Calculated properties

PBEsol on r²SCAN geometries run on TaN(001)/a-HfO2/TaN(001) MIM structure with 4.8 added oxygen atoms per nm², Al on Ta's site (in the electrode's outer plane; nearest its centre are Al at 0.0 Å, O at 1.8 Å and N at 1.9 Å) in a stack (remark: atoms' shifts narrowly missed their lab check; one small model of the interface; the stack has a lower, rebuilt form) finished: change in Ta 4f binding energy on introducing the defect (initial-state model, single atom, lower in value of 2 kinds of site 3.5 Å from the defect centre) = -0.02 eV, initial-state Ta 4f core-level shift (CLS) in binding energy due to the defect for a single atom at 3.5 Å from its centre (higher in value of 2 inequivalent sites there) = 0.05 eV, defect-induced initial-state ΔEB(N 1s) for one atom at a distance of 3.5 Å from the defect center = -0.03 eV